Simulation summary

Q: What does ωB97M-V//r2SCAN+rVV10 give for the etch reaction MgO(s) + 2 HCl(g) + 2 NMe3(g) → MgCl2(NMe3)2(g) + H2O(g) of bulk MgO crystal in Fm-3m (remark: only r2SCAN+rVV10 has a lab check's verdict)?
A: The overall reaction energy per atom removed is -1.20 eV.

Q: What does RPBE//r2SCAN+rVV10 give for the reaction Zr* + 4 F* + 4 SiH4(g) → Zr vacancy + ZrH4(g) + 4 SiH3F(g) at a top Zr atom (originally bonded to 6 F; already out on the surface, 6.4 Å from its lattice site) on fluorinated (-111) surface of monoclinic ZrO2 with 18.0 F atoms per nm² (in a rebuilt form of the surface, 1.33 nm² cell) (remark: r2SCAN+rVV10 missed its lab check on which materials etch; the surface has many rebuilt forms, and lower ones may exist; the surface is metastable, as it has a lower form)?
A: The overall reaction energy per atom removed is 6.13 eV.

Task: estimate the rev-vdW-DF2//r2SCAN+rVV10 result for the reaction Zr* + 4 F* + 3 SiI4(g) → Zr vacancy + ZrFI3(g) + 3 SiFI3(g) at a top Zr atom (originally bonded to 6 F) on β-ZrF4(-111) surface (1.80 nm² cell) (remark: r2SCAN+rVV10 missed its lab check on which materials etch).
Answer: overall reaction energy per atom removed 1.56 eV

Task: estimate the r2SCAN+rVV10 result for the reaction Al* + 3 F* + 2 H(Me2amd)(g) → Al vacancy + AlF(Me2amd)2(g) + 2 HF(g) (Me2amd = N,N'-dimethylacetamidinate) at a top Al atom (originally bonded to 6 F) on α-AlF3(01-12) at its sixfold-coordinated site (1.92 nm² cell) (remark: this method missed its lab check on which materials etch).
Answer: overall reaction energy per atom removed 5.96 eV

Task: estimate the ωB97M-V//r2SCAN+rVV10 result for the reaction Zr* + 4 F* + 2 HNMe2(g) → Zr vacancy + ZrF2(NMe2)2(g) + 2 HF(g) at a top Zr atom (originally bonded to 6 F) on β-ZrF4(-111) surface (1.80 nm² cell) (remark: r2SCAN+rVV10 missed its lab check on which materials etch).
Answer: overall reaction energy per atom removed 5.09 eV